Simulation summary

| compound | space group | case | method | calculated band-gap energy [eV] |
|---|---|---|---|---|
| Al3Au2NiZrSc2 | - | (010) surface slab, approximately 12 Å in thickness, {10-10}-oriented in the parent hexagonal frame, silver in place of the outermost gold | r2SCAN | 0.00 |
| SnInZn2Ba | - | (100) surface slab, around 9 Å in thickness, indices relative to the ordered structure's axes | HSE06 | 0.00 |
| Sb4As2SeS2 | C2/m | - | LDA | 0.00 |
| In2TeSe | P63mc | - | evGW0@r²SCAN | 1.17 |